crystal; symmetry; system; theory; remark; result
substitutional Co impurity at a lattice site 0.3 Å beneath the (10-11) surface of Ru; -; -; rev-vdW-DF2; "this method missed its lab check on pure metals; reference state: a lower magnetic state may have been missed"; energy of the impurity at this site relative to the same kind of site 4.4 Å deep (negative means more stable here) -0.31 eV
4H-CSi; -; complex formed by a substitutional As impurity at the Si site and a substitutional B impurity at the Si site, 4H, Q = 0, Si–C bonds of 1.88–1.89 Å (4 bonds) at one Si site and 1.89–1.90 Å (4 bonds) at the other; r2SCAN; such values missed their lab check; "defect-induced change in the 1s binding energy of one carbon atom 1.1 Å from the center of the defect (initial-state model, relative to the perfect crystal) 0.73 eV; initial-state EB(defective) − EB(pristine) for C 1s, averaged over 2 atoms 2.3 Å from the defect center -0.17 eV; initial-state EB(defective) − EB(pristine) for C 1s, averaged over 2 atoms 2.5 Å from the defect center 0.81 eV; defect-induced change in the 2p binding energy of one silicon atom 2.6 Å from the center of the defect (initial-state model, relative to the perfect crystal) -0.04 eV; defect-induced change in the 1s binding energy of one carbon atom 3.1 Å from the center of the defect (initial-state model, relative to the perfect crystal) -0.23 eV; defect-induced change in the 1s binding energy of one carbon atom 3.3 Å from the center of the defect (initial-state model, relative to the perfect crystal) 0.89 eV"
H2O2 on Mo(110) in the presence of preadsorbed EtCp (2.3 ligands/nm²); -; 1.75 nm² surface supercell; optB88-vdW//rev-vdW-DF2; "the same calculation in rev-vdW-DF2 missed its lab check on clean surfaces; an adsorbed state may be short-lived"; binding energy to the surface (negative if bound) -0.58 eV
gaseous CoO; -; name: cobalt monoxide; binary-encounter-Bethe (BEB) theory on G0W0 levels//ωB97X-D3(BJ); not checked against measurements; "total electron-impact ionization cross section at 10 eV 0.0992 Å²; total electron-impact ionization cross section at 12 eV 0.470 Å²; total electron-impact ionization cross section at 15 eV 1.21 Å²; total electron-impact ionization cross section at 20 eV 2.32 Å²; total electron-impact ionization cross section at 30 eV 3.79 Å²; total electron-impact ionization cross section at 50 eV 5.19 Å²"
hydroxylated rutile-SnO2(110) carrying 4.7 terminal OH nm⁻² and 4.7 bridging OH nm⁻²; -; reaction O-H* + Sn(OMe)4 → O-Sn(OMe)3* + MeOH (first ligand exchange), surface cell area 1.29 nm²; r2SCAN+rVV10; "other bonds change too; sensitive to the slab's thickness"; "d(H–O) at the TS (bond formed) 0.99 angstrom; d(Sn–O) at the TS (bond formed) 1.99 angstrom; R(O-H) in the transition-state geometry, bond broken 2.06 angstrom; R(Sn-O) in the transition-state geometry, bond broken 2.21 angstrom; lower-bound estimate of the transition structure's imaginary frequency 202 1/cm"
monoclinic ZrO2; P21/c; Ga on Zr's site next to Ge on Zr's site, charge 0, spin 1/2, about C1 symmetry, nucleus: O with 1 Ge at 1.88 Å and 1 Zr at 2.37 Å, with the most spin; HSE06; a lower, rearranged state exists; "¹⁷O isotropic hyperfine coupling constant -74.4 MHz; ¹⁷O anisotropic hfi parameter (A∥ − a)/2 -94.5 MHz; ¹⁷O CQ 10.0 MHz; EFG asymmetry parameter η 0.80; local spin population from Voronoi analysis 0.604 electrons; PAW-sphere s spin population of the atom 0.013 electrons"
a-In–Ga–Zn–O with cation ratio In:Ga:Zn = 2:1:3; -; "Ga atom (bonded to 5 O; 3.63 Å from the defect) at an O vacancy holding two H (charge +2; as one H on metal and a hydroxyl; the missing O was bonded to 3 In and 1 Zn; nearest metals In at 2.1 Å, In at 2.1 Å, Zn at 2.5 Å, In at 2.6 Å and Zn at 3.2 Å)"; HSE06 on r2SCAN geometries; "such values missed their lab check; a learned potential made the glass; the sign means little, as η is near 1"; gallium-71 quadrupolar coupling C_Q -9.5 MHz
adsorbate-free buckled-dimer Si(100)-p(2×2) surface; -; one impact of a neutral 25 eV Ar atom, normal incidence, aimed 0.1 Å from the topmost Si atom, impact parameters 0.10 Å to top-layer Si and 1.82 Å to Si lying 1.4 Å below the top, slab temperature 0 K; r2SCAN; "not checked against measurements; not converged with the k-mesh; one trajectory, not a mean"; post-impact energy of the relaxed slab and all species leaving it, kinetic energy excluded, with respect to the original slab and the isolated projectile 4.21 eV
diffusion of the Si vacancy along the coincidence interface of C54 TiSi2(001) with N-terminated TiN(111); -; matched at 7:19 surface cells, rotated by 4.2°, TiN strained by -3.1% and -3.6%, with a the shortest axis and c the longest; PBEsol; "the same calculation in r2SCAN missed its lab check; an idealized interface"; "energy barrier to migration along [110] 1.29 eV; Em (in-plane, ⊥ [110]) 1.29 eV; excess migration barrier over bulk for the easiest direction 0.81 eV; migration barrier in the easiest direction minus the bulk's, plus the segregation energy -2.28 eV"
wurtzite ZnO; P63mc; Ag on Zn's site next to Na on Zn's site, charge 0, Cs symmetry; PBEsol at r2SCAN's lattice; -; interatomic distance d_Na–O from the defect Na, averaged over 4 adjacent O atoms 2.203 angstrom
bare monoclinic HfO2(-111); -; "surface Hf atom (bonded to 6 O, and to O of the adsorbate; 1.4 Å below the adsorbate-free surface's top heavy atom) beside adsorbed atomic O, coverage 0.76 per nm²"; r2SCAN+rVV10; -; "d_min(Hf–O) 2.03 angstrom; Hf-O bond length (max) 2.29 angstrom; r(Hf_surf–O_ads) 2.18 angstrom"
SiO2 on Si3N4; -; "Si atom (bonded to 4 N at 1.66 to 1.84 Å; 2.9 Å from the defect's centre; 4.5 Å into the amorphous Si3N4 from the other interface) at a Si dangling bond (backed by three N) with Sb in place of the Si (charge 0; 6.6 Å into the amorphous Si3N4 from the interface) in a stack"; PBEsol ΔSCF on HSE06 geometries; "atoms' shifts narrowly missed their lab check; one small model of the interface; the frozen core made Si's shifts 12% too large in test molecules"; "Si 2p core-electron binding energy shift (ΔCEBE), zeroed at the interior average of the amorphous Si3N4 film without the defect -0.21 eV; Si 2p ΔBE (initial-state part, ref. mean BE inside a-Si3N4 without the defect) -0.23 eV; core-hole screening part of the silicon 2p XPS peak shift from the mean position inside the defect-free amorphous Si3N4 layer 0.02 eV"
β-Si3N4(0001) with 6.0 NH2 and 6.0 NH per nm²; -; "band of the free N-H stretch of hydrogen-bonded NH2 bonded to Hf and Si (the lower in wavenumber of 2 such; one mode per cell) at the reacting site after the step N-HfCl(NH2)2* + NH3 → N-Hf(NH2)3* + HCl (earlier: HfCl4 binds at N-H and loses Cl as HCl, then NH3 replaces the grafted group's Cl with NH2, releasing HCl (twice)), 1.5 nm² cell"; rev-vdW-DF2; "such values missed their lab check in r2SCAN+rVV10; the product may have lower forms"; harmonic frequency 3365 1/cm
Si–Si oxidation reaction between the HO2⁻ anion and the Si(SiH3)(OH)2–SiH3 molecular cluster model of silicon in water; -; 1 extra explicit H2O, etchant concentration 1 mol/L, multi-step oxidative route; ωB97M-V/SMD//B3LYP-D4; "this method missed its lab check; rough, as its top isn't a saddle; with so few waters the barrier may be far off"; "gas-phase electronic term ΔE‡_gas of the Gibbs energy of activation at 25 °C -0.8 kJ/mol; continuum solvation contribution to the Gibbs energy of activation at 25 °C 21.3 kJ/mol; vibrational zero-point term in the activation Gibbs energy at T = 25 °C -2.1 kJ/mol; ΔH_therm contribution to ΔG‡(25 °C) -2.2 kJ/mol; -TΔS term in the Gibbs free energy barrier at 25 °C 6.4 kJ/mol"
ordered Hf0.5Zr0.5O2; Pc, monoclinic; complex formed by a substitutional F impurity at the O site and a substitutional Ti impurity at the Hf site, ordered alloy, ground-state structure in each charge state; r2SCAN; "the supercell may bias an open shell's anisotropy; not checked against measurements"; "biaxial strain coefficient of the formation energy, (001) plane, tensile strain positive, charge state q = 0 36 meV/%; strain coefficient of the formation energy for uniaxial stress along [100], tension positive, charge state q = 0 14 meV/%"
amorphous In-Ga-Zn oxide (In:Ga:Zn = 4:1:1); -; "O atom (bonded to 2 In and 1 Zn; 2.99 Å from the defect) at an O vacancy (charge +2; the missing O was bonded to 2 In and 1 Ga; nearest metals In at 2.0 Å, Ga at 2.1 Å, In at 2.7 Å, Zn at 3.1 Å and Ga at 3.1 Å)"; r2SCAN; "such values missed their lab check; a learned potential made the glass"; "¹⁷O quadrupole coupling C_Q (eQV_zz/h) 4.00 MHz; EFG asymmetry parameter η 0.24"
WO2(OH)-NHWO2OH + H2O reaction (aq, W–N cleavage, cluster model of oxidized W nitride surface); -; model with 3 extra explicit waters, bond hydrolysis in pure water; ωB97M-V/SMD//B3LYP-D4; "this method missed its lab check; the change with temperature is unreliable; the metal has fewer neighbors than in many solids, so may react far more easily than its film; the metal may hold too few waters; ωB97M-V's barriers on metals are below measured ones; forms with a further bridge, which can be much lower, were left out"; "Gibbs free energy of activation ΔG‡ at 80 °C for the greatest climb from the reactants or any previously reached minimum 27.2 kJ/mol; log10(k_Eyring/s⁻¹) per bond at 80 °C in pure water 8.8; Gibbs free energy of activation ΔG‡ at 160 °C for the greatest climb from the reactants or any previously reached minimum 27.6 kJ/mol; log10(k_Eyring/s⁻¹) per bond at 160 °C in pure water 9.6"
aqueous reaction between the NH2O⁻ anion and Si(SiH3)2F-H (a cluster analogue of silicon) that breaks the Si–H bond; -; 1 M etchant, 3 more waters treated explicitly, associative channel; r2SCAN-D4/SMD//B3LYP-D4; "this method missed its lab check; no saddle was found, so a constrained structure stands in for it"; free energy of TS1 (Si–O formation with H transfer) relative to the isolated reactants at 25 °C 26.0 kJ/mol
GaSb; F-43m; in uniaxial strain normal to (100), lateral lattice held; r2SCAN; -; "volume strain εV in tension at ε = 1.2% 1.2 %; volume strain εV in tension at ε = 3% 3.0 %; volume strain εV in tension at ε = 6% 6.0 %; volume strain εV in tension at ε = 9% 9.0 %; volume strain εV in tension at ε = 12% 12.0 %; volume strain εV in tension at ε = 15% 15.0 %"
zinc-blende GaAs; F-43m; interstitial Au, charge +1, no free-carrier scattering; HSE06 (partly with r2SCAN force constants) + T-matrix and Boltzmann transport; "the same calculation in r2SCAN missed its lab check on dopants that give free carriers; the defect's scattering is probably a little low; rough, as an atom is too loosely held to be harmonic"; "κ_lat(300 K) at a defect concentration of 1×10¹⁷ cm⁻³ 45.9 W/(m K); κph (T = 300 K, n_def = 1 × 10¹⁸ cm⁻³) 43.8 W/(m K); κ_lat(300 K) at a defect concentration of 1×10¹⁹ cm⁻³ 34.8 W/(m K); lattice thermal conductivity κL (300 K, 1e20 defects/cm³) 17.5 W/(m K); lattice thermal conductivity (LTC) with 1 × 10^21 defects/cm^3 at room temperature 5.87 W/(m K)"
Si0.5Ge0.5(100), OH-terminated Si and H-terminated Ge in each dimer, on alternate sides of the row; -; etch step (*GeH)(*Si)2Si(OH) + HF(g) → (*GeH)(*Si)SiF(OH) + *SiH (HF breaking the Si-Si back bond), r(Si–O) 1.66 Å, r(Si–Si) 2.35 and 2.37 Å, r(Si–Ge) 2.47 Å in the initial state, 1.22 nm² cell; r2SCAN+rVV10; "not checked against measurements; one random arrangement of the alloy"; "reactant adsorption energy before reaction (negative means binding) -0.69 eV; reaction energy from the separated reactants to the product -1.05 eV"
SiH3Cl* dissociation to SiH2Cl* and H* on the Co/Si-terminated CoSi(100) surface with 13.7 preadsorbed Si atoms per nm²; -; 1.17 nm² surface supercell; r2SCAN+rVV10//rev-vdW-DF2; "not checked against measurements; the slab's lower magnetic state isn't used"; reaction energy E_rxn, non-interacting separate adsorbates -1.03 eV
elementary step CH3OH* → CH3O* + H* on the Ir(111) surface precovered by 2.5 Me-amd nm⁻²; -; 1.61 nm² cell, Me-amd: N,N'-dimethylacetamidinate; harmonic transition-state theory on r2SCAN+rVV10//rev-vdW-DF2; "the same calculation in rev-vdW-DF2 missed its lab check on clean surfaces' barriers; any barrier to entering the layer is left out"; log10 of the reactive sticking probability at 300 °C, assuming no blocking by the layer -1.9
bare MgO(100); -; ligand transfer O* + SOBr2 → O-SOBr* + Br*, which hands Br to a top Mg atom (originally bonded to 5 O), 1.41 nm² cell; RPBE//r2SCAN+rVV10; "not checked against measurements; the ligand ends on another atom"; reaction energy from the separated reactants to the product -0.23 eV
amorphous In-Zn oxide (In:Zn = 1:1); -; Zn atom (bonded to 6 O at 2.05 to 2.25 Å), defect-free, quenched sample 6; r2SCAN with semicore states; "such values missed their lab check; a learned potential made the glass"; ⁶⁷Zn quadrupolar coupling constant C_Q -7.7 MHz
a-In–Ga–Zn–O with cation ratio In:Ga:Zn = 3:1:2; -; "O atom (bonded to 3 In; 3.06 Å from the defect) at interstitial H (charge +1; as a hydroxyl; nearest metals Ga at 2.3 Å, In at 2.7 Å, In at 2.7 Å, In at 2.9 Å and In at 2.9 Å)"; HSE06 on r2SCAN geometries; "such values missed their lab check; a learned potential made the glass; includes a lasting rearrangement of the glass"; ¹⁷O quadrupole coupling C_Q (eQV_zz/h) 3.27 MHz
non-crystalline In-Ga oxide of metal composition In:Ga = 1:5; -; "O atom (bonded to 3 Ga; 2.79 Å from the defect) at an O vacancy holding two H (charge +2; as one H on metal and a hydroxyl; the missing O was bonded to 3 Ga; nearest metals Ga at 1.9 Å, Ga at 2.2 Å, Ga at 2.3 Å, In at 3.5 Å and Ga at 3.7 Å)"; r2SCAN; "not checked against measurements; a learned potential made the glass; without the cell's charged background, about 0.2 eV higher per unit of positive charge; with the core hole its sign may differ"; "O 1s XPS binding energy shift (initial-state approximation) referenced to the mean of all O sites in the defect-free film -0.51 eV; initial-state O 1s core-level binding energy shift relative to the same atom in the defect-free structure 0.04 eV"
wurtzite-structure GaN containing 16.7 at.% beryllium and 16.7 at.% hafnium relative to total cations; -; zero stress, single Ga32Be8Hf8N48 SQS, homogeneous polarization switching via the nonpolar h-BN-like phase; r2SCAN+rVV10; not checked against measurements; "polarization switching barrier 295.5 meV per formula unit; reaction energy of polarization switching, E_final − E_initial, without dopant rearrangement -0.9 meV per formula unit; ½ΔP on switching, c-axis component 125.0 μC/cm²"
zircon-type O4SiZr; -; complex formed by a Zr-site vacancy and interstitial H, charge -3, C1 symmetry, atom: the defect's H, with 1 O as neighbours; r2SCAN; -; "largest wavenumber from the one-atom partial Hessian (rest of the lattice frozen) 3467 1/cm; middle principal Einstein frequency of the atom with the rest of the lattice held fixed 857 1/cm; Einstein-oscillator wavenumber ν̃_E for one atom vibrating along its axis of smallest force constant in an otherwise rigid lattice 437 1/cm"
rhombohedral FOY; -; interstitial Li; r2SCAN; this charge state isn't settled; Q_Bader(Li), q = -1 0.90 e
α-quartz SiO2(10-10) with 7.6 vicinal silanols per nm², after replacing 2.3 OH per nm² by Cl; -; surface unit cell of 1.31 nm²; r2SCAN+rVV10; -; "valence-band maximum (VBM) of the upper half-slab on the absolute vacuum scale -8.28 eV; lowest unoccupied state in the upper half of the slab, referenced to the vacuum level -1.29 eV"
zinc blende GaP; F-43m, cubic; substitutional Tc impurity at the Ga site, lowest-energy configuration for each charge state; HSE06; not checked against measurements; "acceptor ionization energy (0/1−) 1.76 eV; pressure coefficient of the energy separation from the VBM up to the (0/-1) level 0 meV/GPa; d(EC − ET)/dp, 0/-1 level -20 meV/GPa"